According to DFT (PBEsol), a (11-20)-oriented trigonal Al3NP2 surface in P3m1 (5.4-Å-thick slab) has a surface energy σ of 0.80 J/m².
At the DFT (PBE) level, a neutral Li(i) center in monoclinic AgLiNbO6Ta in C2 (30 atoms/cell) (remark: doubtful) shows a total spin magnetic moment of the cell of 0.251 μ_B and a maximum local spin moment of 0.056 μ_B.
According to PET-OMat-S (machine-learned potential), rhombohedral CdMg4Te8Zn3 in R3m has a Hill-averaged shear modulus GH of 14.48 GPa, a VRH-averaged elastic modulus E of 38.29 GPa, an elastic stiffness c11 of 58.68 GPa, an elastic stiffness c12 of 26.24 GPa, an elastic stiffness c13 of 22.25 GPa and an elastic stiffness c33 of 64.10 GPa.
At the r2SCAN+D3(BJ) level, a P(S) center (next to 1 Mo and 2 W) in orthorhombic Mo2ReS8W in Pmm2 (12.5% P doping) shows a N(E) within ~0.4 eV of EF of 0.367 states/eV per atom.
According to HSE06@PBE, a (11-20)-oriented wurtzite AsGa surface in P6_3mc (6.1-Å-thick slab) has a calculated minimum vertical band gap of 1.986 eV. In the lab, bulk AsGa (F-43m) shows a band gap of 1.35 eV (direct).
According to DFT (PBEsol), a (1 1 0)-oriented orthorhombic ordered Zr0.5Ti0.5Si2 surface in F222 (8.5-Å-thick slab) has a work function φ of 4.05 eV.
At the DFT (PBE) level, a (10-10)-oriented rhombohedral AgLi surface in R-3m (5.9-Å-thick slab) shows a work function φ of 3.63 eV.
According to DFT (r2SCAN), a (1 1 0)-oriented tetragonal Fe2NiRu surface in P4/mmm (8.4-Å-thick slab) (remark: doubtful: it includes the strain energy of another functional's geometry) has a surface energy σ of 2.16 J/m².
According to DFT-LDA, orthorhombic Cl2Zn in Pna2_1 has an electron effective mass m* of 0.39 m_e.
At the DFT (PBEsol) level, the (11-20) surface of ZnGaPS in R3m (5.7 Å film) shows an electron affinity of 4.57 eV.
According to DFT (PBE), ZrTiSi2 in Pmn21 has a cell volume per atom of 16.3 Å³ per atom.
At the optB88-vdW level, the (100) surface of HfZrGe2 in Pmmn (4.0 Å film) shows a calculated energy gap of 0.00 eV.
According to DFT (PBEsol), a (1 0 0)-oriented tetragonal Au3Pd surface in I4/mmm (4.1-Å-thick slab) has a mean nearest-neighbour distance of 2.765 angstrom, a film thickness (nucleus to nucleus) of 2.101 angstrom and a minimum distance between any two atoms of 2.756 angstrom.
According to PET-OMat-S (machine-learned potential), Zr5AuSn3 in P63/mcm has a cell volume per atom of 22.0 Å³ per atom.
At the DFT (PBE) level, a neutral Ta(V) center in rhombohedral B6Ta2V in R-3m (36-atom cell, μi = μi(pure element)) shows a formation energy E_f of 0.18 eV.
At the DFT (PBE) level, a (10-10)-oriented hexagonal NTa surface in P-62m (16.6-Å-thick slab) shows a surface energy σ of 2.69 J/m².